Computed values

formula	space group	system	method	result
STeW	-	sheet, -1% equibiaxial in-plane strain	PBEsol	elastic strain energy 3.387 meV/atom; mean in-plane stress (σ_xx + σ_yy)/2 (negative in compression) -1.526 N/m
Si7Sn	Pm	(100) biaxial strain, ε = +1.5%	PET-OMat-S (machine-learned potential)	elastic strain energy 5.586 meV/atom; mean in-plane stress σ_∥ (positive = tensile) 2.651 GPa
MgO3Zn2	Cmc21	(001) biaxial strain, ε = +1.5%	PBEsol	elastic strain energy 3.150 meV/atom; mean in-plane stress σ_∥ (positive = tensile) 2.896 GPa
Ge3Si3N8	P-6	-1% biaxial strain in the (0001) plane	PBEsol	elastic strain energy 3.409 meV/atom; mean in-plane stress σ_∥ (positive = tensile) -4.588 GPa
Ge5Si3	P3m1	(0001) biaxial strain, ε = +2.4%	r2SCAN	elastic strain energy 14.69 meV/atom; mean in-plane stress σ_∥ (positive = tensile) 4.474 GPa
InN2Y	P4/mmm	uniaxial [110] strain of +1%	PET-MAD-S 1.6 (machine-learned potential)	elastic strain energy 1.042 meV/atom; σ (uniaxial, tension positive) 2.361 GPa
Ga3InO6	R3	(0001) biaxial strain, ε = -1.2%	PET-OMat-S (machine-learned potential)	elastic strain energy 3.859 meV/atom; mean in-plane stress σ_∥ (positive = tensile) -4.810 GPa
Au2CuSn3	C2/m	(001) biaxial strain, ε = +1.5%	PET-MAD-S 1.6 (machine-learned potential)	elastic strain energy 3.005 meV/atom; mean in-plane stress σ_∥ (positive = tensile) 1.475 GPa